Computed values

We ran r²SCAN on a (1 0 0) slab of orthorhombic ordered Cd0.6Zn0.4Se0.4Te0.6 (space group Imm2) (film 8.7 angstroms in thickness) and found that its surface energy per unit area is 0.3 J m-2.
We ran r²SCAN on a (1 0 0) slab of tetragonal AlCaSi (space group I4_1md) (film 4.2 angstroms in thickness) and found that its surface energy per unit area is 0.9 J m-2.
We ran SevenNet-l3i5 (machine-learned potential) on a (0 0 1) slab of triclinic Pd13Rh2 (space group P-1) (film 7.6 angstroms in thickness) and found that its surface energy per unit area is 1.5 J m-2.
When a (11-20) slab of rhombohedral ordered Ga0.75Al0.25P0.75Sb0.25 (space group R3m) (film 7.9 angstroms in thickness) is calculated with HSE, the surface energy per unit area is 0.6 J m-2.
We ran HISS on a (11-20) slab of trigonal Co3MoSi5 (space group P3m1) (film 3.8 angstroms in thickness) (remark: doubtful: it includes the strain energy of another functional's geometry) and found that its surface energy per unit area is 2.3 J m-2.
We ran r2SCAN+D4 on a (0 1 0) slab of monoclinic La6SbBi5 (space group C2/m) (film 6.9 angstroms in thickness) (remark: doubtful: it includes the strain energy of another functional's geometry) and found that its surface energy per unit area is 1.1 J m-2.
We ran PET-OMat-S (machine-learned potential) on the (110) surface of Ta2NbRu2Cu (space group P4mm) (4.3 Å film) and found that its surface energy per unit area is 2.0 J m-2.
We ran GGA-PBEsol on a (1 0 0) slab of orthorhombic NiNbTa (space group Fddd) (film 3.8 angstroms in thickness) and found that its surface energy per unit area is 2.8 J m-2.